Simulation summary

crystal; case; method; remark; result
bcc-Mo(110)/C/bcc-Mo(110) with an interfacial C areal density of 7.1 nm⁻²; listed from the bottom up, close-packed rows parallel; GGA-PBEsol; "the same calculation in r2SCAN missed its lab check; an idealized interface"; work of separation at the weakest cut 5.66 J m-2
Σ41 (443)[1-10] symmetric tilt grain boundary in fcc Ir; -; r²SCAN; "not checked against measurements; a lower structure may exist; the cut leaves faces that lie above the crystal's plain ones"; work of separation, W_sep 4.82 J m-2
Σ25 (534)[11-2] symmetric tilt grain boundary in diamond-cubic Si; -; r²SCAN; not checked against measurements; work of separation, W_sep 2.45 J m-2
Σ9 (114)[1-10] STGB in fcc Rh; -; GGA-PBEsol; not checked against measurements; work of separation, W_sep 4.74 J m-2
Σ9 (114)[1-10] symmetric tilt grain boundary in bcc Ta; -; GGA-PBEsol; "not checked against measurements; may depend on the cell's size"; work of separation, W_sep 4.59 J m-2
Σ7 (111) twist grain boundary in diamond-cubic C; -; HSE; "not checked against measurements; the cut leaves faces that lie above the crystal's plain ones"; work of separation, W_sep 8.55 J m-2
(132) TB in C54 TiSi2; with a the shortest axis and c the longest; RPBE; not checked against measurements; work of separation, W_sep 2.54 J m-2
the (21-31) twin boundary in hcp Ru; -; RPBE; not checked against measurements; work of separation, W_sep 4.26 J m-2
[1-10] symmetric tilt boundary Σ83 (119) in face-centred cubic copper; -; RPBE; "not checked against measurements; the cut leaves faces that lie above the crystal's plain ones; may depend on the cell's size"; work of separation, W_sep 2.25 J m-2
Σ3 [1-10] (77-5)/(-1 -1 11) ATGB in rocksalt MgO; -; GGA-PBEsol; "not checked against measurements; a lower structure may exist"; work of separation, W_sep 1.68 J m-2
Σ75 (7-51)[11-2] symmetric tilt grain boundary in diamond-cubic Ge; -; r²SCAN; not checked against measurements; work of separation, W_sep 2.01 J m-2
Σ75 (7-51)[11-2] symmetric tilt grain boundary in CsCl-type IrAl; -; r²SCAN; not checked against measurements; work of separation, W_sep 2.97 J m-2
bcc W Σ13(431)[-111] symmetric tilt GB; -; r²SCAN; not checked against measurements; work of separation, W_sep 5.02 J m-2
twin boundary on (41-52) in WC-type TaN; -; r²SCAN; "not checked against measurements; a lower structure may exist"; work of separation, W_sep 3.42 J m-2
Σ9 (111)/(-1-15)[1-10] asymmetric tilt grain boundary in CsCl-type NiAl; -; RPBE; not checked against measurements; work of separation, W_sep 3.04 J m-2
C11b WSi2 (111)[1-10] symmetric tilt grain boundary; -; r²SCAN; "not checked against measurements; the cut leaves faces that lie above the crystal's plain ones"; work of separation, W_sep 3.34 J m-2
twin boundary on (41-53) in WC-type MoP; -; RPBE; not checked against measurements; work of separation, W_sep 2.17 J m-2
Σ13 (431)[-111] symmetric tilt grain boundary in rock-salt TiN; -; RPBE; not checked against measurements; work of separation, W_sep 1.69 J m-2
[11-2] symmetric tilt boundary Σ83 (735) in face-centred cubic aluminum; -; GGA-PBEsol; not checked against measurements; work of separation, W_sep 1.68 J m-2
the Σ17 (223)[1-10] symmetric tilt grain boundary in CsCl-type RhAl; -; RPBE; not checked against measurements; work of separation, W_sep 2.57 J m-2
Σ7 (111) twist grain boundary in fcc Ag; -; GGA-PBEsol; not checked against measurements; work of separation, W_sep 1.78 J m-2
7.5 Cl atoms per nm² between two MnP-type PtSi(010) crystals; listed from the bottom up, close-packed rows parallel; GGA-PBEsol; "the same calculation in r2SCAN missed its lab check; an idealized interface; the parted faces rebuild; a lower structure may exist"; work of separation at the weakest cut 0.25 J m-2
Al-terminated θ-CuAl2(110)/N/Al2-terminated θ-CuAl2(110) junction with 11.5 N atoms/nm²; listed from the bottom up, close-packed rows parallel; r²SCAN; "this method missed its lab check; an idealized interface; the parted faces rebuild"; work of separation at the weakest cut 1.32 J m-2
the Σ3 (55-1)/(117)[1-10] asymmetric tilt grain boundary in rock-salt ZrN; -; RPBE; "not checked against measurements; a lower structure may exist; the cut leaves faces that lie above the crystal's plain ones"; work of separation, W_sep 2.83 J m-2